vdW-DF2 gives the (100) surface of Zr3SnN (Cmcm) (6.9 Å film) a density of states within about 0.2 eV of the Fermi level of 0.894 states/eV per atom.
DFT-HSE06 gives a (001)-cut slab of MgV$_{5}$Ru$_{6}$ (t$_{film}$ ≈ 13 Å, surface ∥ parent {110}_cubic) a density of states within about 0.2 eV of the Fermi level of 0.542 states/eV per atom.
r2SCAN+SOC predicts that the (110) Au$_{8}$Sb surface (I4/mmm) (12.6 Å thin film) has a density of states within about 0.2 eV of the Fermi level of 0.384 states/eV per atom.
optB88-vdW gives the (110) surface of Hf3MoRu2 (P4/mmm) (4.5 Å film) a density of states within about 0.2 eV of the Fermi level of 0.796 states/eV per atom.